DFT results

| Formula | Case | Method | Remark | Result |
|---|---|---|---|---|
| amorphous mixed oxide of indium, gallium and zinc in the atomic proportions 1:1:2 | O atom (bonded to 2 In, 1 Ga and 1 Zn; 3.43 Å from the defect) at an O vacancy (charge +2; the missing O was bonded to 2 In and 2 Zn; nearest metals Zn at 2.0 Å, In at 2.4 Å, In at 2.4 Å, Zn at 3.0 Å and Ga at 3.4 Å) | HSE06 on r2SCAN geometries | such values missed their lab check; a learned potential made the glass; includes a lasting rearrangement of the glass | ¹⁷O quadrupole coupling constant (C_Q) 2.59 MHz |
| amorphous InGaZnO$_4$ | O atom (bonded to 1 In and 3 Zn; 3.85 Å from the defect) at an O vacancy holding one H (charge -1; as H on metal; the missing O was bonded to 3 In and 1 Ga; nearest metals Ga at 1.5 Å, Zn at 1.9 Å, Ga at 2.2 Å, Zn at 3.2 Å and Ga at 3.3 Å) | HSE06 on r2SCAN geometries | such values missed their lab check; a learned potential made the glass; metals trap two of the electrons, and in HSE06 such forms are almost never as stable as charge +1 | ¹⁷O quadrupole coupling constant (C_Q) 1.43 MHz |
| amorphous In$_2$O$_3$ | O atom (bonded to 4 In; 2.66 Å from the defect) at an O vacancy holding two H (charge 0; as two H on metals; the missing O was bonded to 4 In; nearest metals In at 2.1 Å, In at 2.4 Å, In at 2.7 Å, In at 2.8 Å and In at 3.5 Å) | HSE06 on r2SCAN geometries | such values missed their lab check; a learned potential made the glass; includes a lasting rearrangement of the glass | ¹⁷O quadrupole coupling constant (C_Q) 2.14 MHz |
| amorphous indium gallium oxide with an atomic In:Ga ratio of 1:1 | O atom (bonded to 1 In and 2 Ga; 2.75 Å from the defect) at interstitial H (charge -1; as H on metal; nearest metals Ga at 1.7 Å, Ga at 2.2 Å, In at 2.3 Å, In at 2.9 Å and Ga at 3.1 Å) | LAK on r2SCAN geometries | such values missed their lab check; a learned potential made the glass; usually not the lowest form at this charge; includes a lasting rearrangement of the glass | ¹⁷O quadrupole coupling constant (C_Q) 5.15 MHz |
| amorphous mixed oxide of indium, gallium and zinc in the atomic proportions 1:4:1 | O atom (bonded to 2 Ga and 1 Zn at 1.83 to 1.92 Å), defect-free, quenched sample 1 | r2SCAN with semicore states | such values missed their lab check; a learned potential made the glass | ¹⁷O quadrupole coupling constant (C_Q) 4.86 MHz |
| amorphous In-Ga-Zn oxide (In:Ga:Zn = 3:1:1) | O atom (bonded to 2 In and 1 Ga at 1.87 to 2.41 Å), defect-free, quenched sample 3 | r2SCAN | such values missed their lab check; a learned potential made the glass | ¹⁷O quadrupole coupling constant (C_Q) 4.02 MHz; quadrupolar asymmetry parameter η$_Q$ 0.76 |
| amorphous mixed oxide of indium, gallium and zinc in the atomic proportions 10:1:1 | O atom (bonded to 2 In and 1 Ga at 1.85 to 2.15 Å), defect-free, quenched sample 4 | LAK on r2SCAN geometries | such values missed their lab check; a learned potential made the glass | ¹⁷O quadrupole coupling constant (C_Q) 4.17 MHz |
| amorphous mixed oxide of indium, gallium and zinc in the atomic proportions 1:3:2 | O atom (bonded to 1 In, 1 Ga and 1 Zn; 2.97 Å from the defect) at an O vacancy holding one H (charge -1; as H on metal; the missing O was bonded to 2 In and 1 Ga; nearest metals In at 1.4 Å, In at 1.8 Å, Ga at 2.3 Å, Zn at 3.4 Å and Zn at 3.4 Å) | r2SCAN | such values missed their lab check; a learned potential made the glass; metals trap two of the electrons, and in HSE06 such forms are almost never as stable as charge +1 | ¹⁷O quadrupole coupling constant (C_Q) 4.45 MHz; quadrupolar asymmetry parameter η$_Q$ 0.67 |
| amorphous indium zinc oxide with an atomic In:Zn ratio of 1:3 | O atom (bonded to 4 Zn; 3.10 Å from the defect) at interstitial H (charge -1; as H on metal; nearest metals Zn at 1.7 Å, Zn at 1.8 Å, Zn at 2.5 Å, Zn at 2.6 Å and Zn at 3.0 Å) | LAK on r2SCAN geometries | such values missed their lab check; a learned potential made the glass; usually not the lowest form at this charge; includes a lasting rearrangement of the glass | ¹⁷O quadrupole coupling constant (C_Q) 3.18 MHz |
| amorphous mixed oxide of indium, gallium and zinc in the atomic proportions 5:1:6 | O atom (bonded to 1 In and 3 Zn; 3.20 Å from the defect) at an O vacancy holding two H (charge +2; as one H on metal and a hydroxyl; the missing O was bonded to 2 In and 1 Ga; nearest metals Ga at 1.7 Å, In at 2.1 Å, Zn at 3.2 Å, In at 3.3 Å and Zn at 3.4 Å) | HSE06 on r2SCAN geometries | such values missed their lab check; a learned potential made the glass | ¹⁷O quadrupole coupling constant (C_Q) 3.74 MHz |
| amorphous mixed oxide of indium, gallium and zinc in the atomic proportions 2:2:1 | O atom (bonded to 2 In and 1 Ga; 2.72 Å from the defect) at interstitial H (charge -1; as H on metal; nearest metals In at 1.9 Å, In at 2.0 Å, Ga at 2.8 Å, Ga at 3.0 Å and In at 3.3 Å) | HSE06 on r2SCAN geometries | such values missed their lab check; a learned potential made the glass; usually not the lowest form at this charge | ¹⁷O quadrupole coupling constant (C_Q) 6.31 MHz |
| amorphous In-Ga-Zn oxide (In:Ga:Zn = 4:2:3) | O atom (of a hydroxyl; neighbours Zn at 2.01 Å (which has 4 O), Zn at 2.05 Å (5 O), In at 2.25 Å (4 O); H at 0.978 Å; 0.98 Å from the defect) at interstitial H (charge -1; as a hydroxyl; nearest metals Zn at 2.3 Å, Ga at 2.5 Å, Zn at 2.6 Å, In at 2.8 Å and Zn at 2.9 Å) | r2SCAN | such values missed their lab check; a learned potential made the glass; it may ionize in a larger cell; metals trap two of the electrons, and in HSE06 such forms are almost never as stable as charge +1; includes a lasting rearrangement of the glass | ¹⁷O quadrupole coupling constant (C_Q) -5.10 MHz; quadrupolar asymmetry parameter η$_Q$ 0.31 |
| amorphous gallium zinc oxide with an atomic Ga:Zn ratio of 1:1 | O atom (bonded to 2 Ga and 2 Zn; 3.24 Å from the defect) at an O vacancy holding one H (charge -1; as H on metal; the missing O was bonded to 2 Ga and 1 Zn; nearest metals Ga at 1.9 Å, Zn at 1.9 Å, Ga at 2.4 Å, Zn at 3.2 Å and Ga at 3.3 Å) | LAK on r2SCAN geometries | such values missed their lab check; a learned potential made the glass; metals trap two of the electrons, and in HSE06 such forms are almost never as stable as charge +1 | ¹⁷O quadrupole coupling constant (C_Q) 2.25 MHz |
| amorphous indium gallium oxide with an atomic In:Ga ratio of 2:1 | O atom (bonded to 2 In and 1 Ga at 1.86 to 2.13 Å) (the lower in coupling of 2 such), defect-free, quenched sample 1 | r2SCAN with semicore states | such values missed their lab check; a learned potential made the glass | ¹⁷O quadrupole coupling constant (C_Q) 4.58 MHz |
| amorphous indium gallium oxide with an atomic In:Ga ratio of 3:1 | O atom (bonded to 4 In at 2.10 to 2.24 Å), defect-free, quenched sample 4 | r2SCAN with semicore states | such values missed their lab check; a learned potential made the glass | ¹⁷O quadrupole coupling constant (C_Q) -1.96 MHz |
| amorphous mixed oxide of indium, gallium and zinc in the atomic proportions 1:1:4 | O atom (bonded to 1 In, 1 Ga and 1 Zn at 1.83 to 2.08 Å), defect-free, quenched sample 1 | HSE06 on r2SCAN geometries | such values missed their lab check; a learned potential made the glass; the sign means little, as η is near 1 | ¹⁷O quadrupole coupling constant (C_Q) 4.49 MHz |